Compound  Symmetry  Case  Method  Remark  Result
Ti4C3  R-3m  Si_C defect (6-fold site), 1 out of 12  MACE-MPA-0 (machine-learned potential)  -  substitution energy 1.1 eV
HfZrTiN3  P3m1  -  DFT-PBEsol  -  density of states within about 0.4 eV of the Fermi level 0.342 states/eV per atom
NaMnSb (100) surface  P4/nmm  film thickness 10.8 Å  DFT-PBEsol  not the ground state  work function 3.5 eV
MoP  P-6m2  (11-20) surface, 8.0 Å film  DFT-PBEsol  -  work function 4.6 eV